Computed values

Within rev-vdW-DF2, ScAl3N4 [Amm2] (at 5 GPa) is found to have a theoretical smallest direct gap of 3.219 eV.
Ga3AlSbAs3 [#38] was studied in DD-r2SCANH, where its theoretical smallest direct gap equals 1.083 eV.
Sc2O3 [C2/m] was studied in LMBJ, where its theoretical smallest direct gap equals 5.291 eV. Experiment gives Sc2O3 (cubic, Ia-3) a band gap of 6.0 eV.
GaGeO3 [#162] was studied in HSE06, where its theoretical smallest direct gap equals 4.052 eV.